DFT results

Task: estimate the LDA (VWN) result for NbPt4 in I4/m.
Answer: theoretical bandgap energy 0.00 eV

Q: What does LDA give for SiH3I in Pmn21 (at 3 GPa)?
A: The theoretical bandgap energy is 1.71 eV.

Task: estimate the LDA result for F6LiP in Fm-3m, no. 225.
Answer: theoretical bandgap energy 7.76 eV

Q: What does WC give for BGePSi in Cc, no. 9?
A: The theoretical bandgap energy is 0.35 eV.

Q: What does N12 give for Ba2PbSSe3Sn in Pm, no. 6 (+2% uniaxial strain along [001])?
A: The theoretical bandgap energy is 1.32 eV.

Task: estimate the r²SCAN result for Sn7S2Se2Te3 in R-3m (on the lattice of Pb7S2Se2Te3) (remark: doubtful: the gap is so narrow that the bands may be crossed or inverted).
Answer: theoretical bandgap energy 0.06 eV

Q: What does OFR2 give for Pb3SeSn2Te4 in R-3m, no. 166 (-0.8% biaxial strain in the (11-20) plane)?
A: The theoretical bandgap energy is 0.41 eV.

Q: What does r²SCAN+D4 give for FH3K2Mg in Immm, no. 71 (at 3 GPa)?
A: The theoretical bandgap energy is 4.29 eV.